Crystal; Method; Remark; Density of the insulating layer [g/cm^3]; Optical dielectric constant of the insulator
a-Zr0.8La0.2O1.9/4H-SiC; r²SCAN; a learned potential made the glass; 5.46; 4.41
a-Sc0.8Al0.2O1.5/4H-SiC; r²SCAN; a learned potential made the glass; 3.49; 3.84
a-Ti0.7Ta0.3O2.15/4H-SiC; r²SCAN; a learned potential made the glass; 4.47; 4.28
a-Al0.7La0.3O1.5/GaN; r²SCAN; a learned potential made the glass; 4.08; 3.09
amorphous GaTaO4 on 4H-SiC; r²SCAN; a learned potential made the glass; 5.92; 3.50
amorphous Zr0.7Be0.3O1.7 on 4H-SiC; r²SCAN; a learned potential made the glass; 4.81; 4.16
a-Al0.9B0.1O0.33N0.78/GaN; r²SCAN; a learned potential made the glass; 2.86; 3.71
a-Si0.8Ti0.2O2/4H-SiC; r²SCAN; a learned potential made the glass; 2.36; 2.44
a-Nd0.6Hf0.4O1.7/GaN; r²SCAN; a learned potential made the glass; 7.60; 4.06
a-Hf0.6Ta0.4O1.6N0.4/4H-SiC; r²SCAN; a learned potential made the glass; 8.75; 4.81
amorphous Al0.7Si0.3O1.65 on GaN; r²SCAN; a learned potential made the glass; 2.55; 2.39
a-Hf0.6Tb0.4O1.8/4H-SiC; r²SCAN; a learned potential made the glass; 8.57; 3.98
a-Mg0.8Si0.2O1.2/GaN; r²SCAN; a learned potential made the glass; 2.80; 2.65
a-Ti0.9Hf0.1O2/4H-SiC; r²SCAN; a learned potential made the glass; 3.81; 4.64
a-Hf0.8Si0.2O2/GaN; r²SCAN; a learned potential made the glass; 7.29; 3.51
a-Al0.8Si0.2O1.37N0.15/GaN; r²SCAN; a learned potential made the glass; 2.65; 2.60
a-Sc0.6Sn0.4O1.7/4H-SiC; r²SCAN; a learned potential made the glass; 4.62; 3.82
a-AlTaO4/4H-SiC; r²SCAN; a learned potential made the glass; 5.26; 3.22
a-Ge0.5Nb0.5O1.93N0.21/4H-SiC; r²SCAN; a learned potential made the glass; 3.61; 3.30
a-Si0.8Al0.2O0.76N0.76/4H-SiC; r²SCAN; a learned potential made the glass; 2.58; 2.96
a-Al0.9Nd0.1O0.91N0.39/GaN; r²SCAN; a learned potential made the glass; 3.38; 3.28
a-Si0.7Tb0.3O1.59N0.18/GaN; r²SCAN; a learned potential made the glass; 4.07; 2.76
amorphous Al0.6P0.4O1.9 on GaN; r²SCAN; a learned potential made the glass; 2.28; 2.17
a-Al0.6B0.4O0.6N0.6/GaN; r²SCAN; a learned potential made the glass; 2.43; 3.00